formula & symmetry & case & functional & remark & DOS within ~0.4 eV of E_F [states/eV per atom] \\
\hline
ZrCuSiAs & P4/nmm & neutral As_{i} center, supercell of 32 atoms & DFT-PBEsol & - & 0.323 \\
C49 TiSi2 & Cmcm & with +1.5% equibiaxial strain applied parallel to (010) & DFT (r2SCAN) & - & 0.278 \\
fluorite-type CoSi2 & Fm-3m & - & PW91 & - & 0.362 \\
InAlSTe2 & - & I_{Te} center (6-fold site) in a sheet, I doping level: 25% & DFT-PBE & - & 0.279 \\
WTiMo2Te8 & P3m1 & neutral Ti_{Mo} center (site 1 of 2), supercell of 36 atoms & DFT (r2SCAN) & - & 0.388 \\
TiNbMn2Fe2 & Cmc21 & - & DFT-PBEsol & - & 1.377 \\
TaWMo2 & Fm-3m & neutral Mo vacancy, 32-atom cell & r²SCAN+rVV10 & - & 0.551 \\
NbW2Mo2 & I4mm & - & DFT (r2SCAN) & - & 0.409 \\
AuBe & P213 & Ga substituting for Au, 1 in 16 & DFT-PBEsol & - & 0.136 \\
Sn3Ge5 & Pmc21 & As_{Ge} center (site 4 of 5), As doping level: 10% & DFT (r2SCAN) & - & 0.157 \\
ZrTiNbN3 & I4mm & neutral N vacancy (next to 1 Nb, 4 Ti and 1 Zr), under -1% of biaxial strain in the (001) plane, 30-atom cell & DFT-PBE & - & 0.391 \\
AlTaCSi & R3m & Sb_{Si} center, 1 out of 7 & DFT-PBE & - & 0.285 \\
NbSSe & - & P_{Se} center in a sheet, P doping level: 25% & GFN1-xTB (tight binding) & doubtful: this method may have relaxed the cell to another structure than the given one & 0.768 \\
SiSn & R3m & - & SCAN & doubtful & 0.107 \\
Nb3RuN4 & P3m1 & with -0.75% equibiaxial strain applied parallel to (0001) & DFT-PBE & - & 0.478 \\
ZrHfGe2Si2 & C2 & - & DFT (r2SCAN) & - & 0.307 \\